Y6ZnTe3Se2 (C2/m) / r2SCAN+rVV10 / elastic constant C11: 119 GPa / elastic constant C12: 33.8 GPa / elastic constant C13: 49.9 GPa / elastic constant C22: 118 GPa / elastic constant C23: 49.2 GPa / elastic constant C33: 106 GPa
K2Co(H2P2O7)2·2H2O (P-1) / r2SCAN+U / elastic constant C11: 67.5 GPa / elastic constant C12: 10.3 GPa / elastic constant C13: 5.1 GPa / elastic constant C22: 55.0 GPa / elastic constant C23: 16.2 GPa / elastic constant C33: 54.5 GPa